Simulation summary

With HISS, we obtain for F_O in amorphous In-Ga-Zn-O (In:Ga:Zn = 5:1:6) (averaged across sites) (remark: a learned potential made the glass; not checked against measurements; some of the neutral vacancies are shallow in r2SCAN, and may ionise in a larger cell) a Fermi level, counted upwards from the conduction band minimum, at which the ion takes two electrons and parts into a neutral O vacancy and a distant ion (charge +1) of 0.30 eV.
Calculations on a bilayer of H-WSeTe (Se-W-Te from the bottom) sliding from AbA BaB to AbA CbC stacking (sites lettered from the bottom, anions in capitals) with rev-vdW-DF2 (remark: not checked against measurements; sensitive to the choice of valence shells) yield an interlayer binding energy (in AbA BaB stacking) of 23.87 meV/Å², a sliding barrier (out of AbA BaB stacking) of 38.48 meV per unit cell, a sliding barrier per area (out of AbA BaB stacking) of 3.813 meV/Å², a sliding barrier (out of AbA CbC stacking) of 2.71 meV per unit cell and a peak interlayer shear stress (out of AbA BaB stacking) of 723 MPa.
Calculations on the gas-phase dissociation As(NHMe)3⁺ → As(NHMe)2 + NHMe⁺ (rearranged) with ωB97M-V//ωB97X-D3(BJ) (remark: not checked against measurements) yield a dissociation energy at 0 K of 1.05 eV.
With PBEsol ΔSCF on r2SCAN+rVV10 geometries, we obtain for a C atom (bonded to 3 H and Pt; C-Pt 1.99 Å) of intact adsorbed Pt(MeCp)Me3 on bare β-Si3N4(0001) (coverage 0.67 per nm²) (remark: not checked against measurements; the surface is metastable, as it has a lower form; partly dissociated, with a bond stretched by over 18%; at best metastable, as a reacted form is lower) a core-level C 1s binding-energy shift (relative to C bonded to 3 H and Pt in gaseous Pt(MeCp)Me3) of 1.56 eV.
With hybrid DFT (HSE06), we obtain for a S–In defect pair (S_Ge–In_Ge) in Ge (at the measured lattice, charge 0, spin 1/2, about C3v symmetry, nucleus: Ge with 4 Ge at 2.45 to 2.46 Å, 3.92 Å from the atom with the most spin, mean of 6 alike) (remark: the cell is far too small for this state; sensitive to the k-mesh; rough, as it's sensitive to the k-mesh; the isotropic part lacks core polarization) an isotropic ⁷³Ge hyperfine coupling a of -20.2 MHz and an axial ⁷³Ge hyperfine coupling b (A∥ = a + 2b) of -0.54 MHz.
Calculations on Sc:ZrO2 in the antipolar Pbca phase, 12.5 cation% Sc, with compensating V_O on 3.12% of O sites (Zr28Sc4O62 SQS supercell, one configuration, matched to the polar phase's (001) plane at 0% biaxial strain, own lowest-energy orientation) with DFT-LDA (remark: not checked against measurements) yield a computed band gap (counting any defect levels) of 3.62 eV.
With r2SCAN-D4/SMD//B3LYP-D4, we obtain for the aqueous cleavage of the In-As bond of In(OH)2(H2O)-AsH2 (a cluster model of InAs) by water (6 further explicit waters, in pure water, hydrolysis) (remark: this method missed its lab check; includes the metal's uptake of water; the metal may hold too few waters) a Gibbs energy of the reactant complex relative to the separated reactants (25 °C) of -29.7 kJ/mol, a Gibbs energy of the first transition state relative to the separated reactants (2 H transfers, 25 °C) of 62.0 kJ/mol, a Gibbs energy of the intermediate relative to the separated reactants (with the bond whole and no new group other than water on the metal, 25 °C) of 12.3 kJ/mol, a Gibbs energy of the second transition state relative to the separated reactants (In-As breaks, 25 °C) of 20.7 kJ/mol and a Gibbs energy of the product complex relative to the separated reactants (25 °C) of 14.5 kJ/mol.
Calculations on the reaction BH3(g) + H* → BH2* + H2(g) (exchange with a surface group; the two bonds swap partners) at a surface Si atom on H-covered Si(001)-2×1, strained by +3.0% in its plane (2.51 nm² cell) with RPBE//r2SCAN+rVV10 (remark: not checked against measurements; a higher saddle may lie on the way; the saddle covers only a later part of the step; the saddle covers only part of the step) yield a reverse barrier (from the adsorbed products) of 0.03 eV.
Calculations on one Ti adatom on a θ-TaN(0001) slab whose next N layer is wholly NH with r2SCAN+rVV10 (remark: this method missed its lab check on metal adatoms; it has partly or wholly broken a bond of the surface; the program warned about an electronic state; the slab's magnetism may be an artefact; an idealized termination) yield an adsorption energy from the free atom (negative if bound) of -6.566 eV.
Calculations on a Sn–N defect pair (Sn_Ga–N_O) in β-Ga2O3 [C2/m] (charge +1, spin 1/2, on the Ga site with 6 O at a mean 2.00 Å and the O site with 3 Ga at a mean 1.87 Å, about Cs symmetry, nucleus: O with 3 Ga at 1.84 to 1.97 Å, 2.91 Å from the atom with the most spin) with hybrid DFT (HSE06) yield an isotropic ¹⁷O hyperfine coupling a of -6.55 MHz, an axial ¹⁷O hyperfine coupling b (A∥ = a + 2b) of -5.31 MHz, a quadrupole coupling eQVzz/h of ¹⁷O of 5.97 MHz, a field-gradient asymmetry η of 0.03, a net spin on the atom (in its Voronoi cell) of 0.029 electrons and a net s spin on the atom (in its PAW sphere) of 0.001 electrons.
With HSE06 ΔSCF on r2SCAN+rVV10 geometries, we obtain for an F atom (bonded to Si, and to Hf of the surface) of intact adsorbed SiMe3F on a-HfO2 functionalized with OH at 6.7 groups/nm² (adsorption density 0.84 nm⁻²) (remark: its lab check passed, but had no case like this; one small patch, and a learned potential made the glass) a core-level F 1s binding energy (from the vacuum level of the adsorbate-free surface, calibrated to one measured line) of 691.52 eV.
Calculations on the reactant complex of the gas-phase abstraction AlH(CH3)2 + F → AlH(CH2)(CH3) + HF (doublet) with ωB97X-D3(BJ) yield an entropy at 298 K and 1 bar relative to the separated reactants of -101.6 J/(mol K), a Al-F distance (additional bond between the two reactants) of 1.67 Å, a Al-F Mayer bond order (additional bond between the two reactants) of 1.03, a total Hirshfeld charge on the first reactant's atoms of 0.32 e and a net spin population on the first reactant's atoms of 0.98.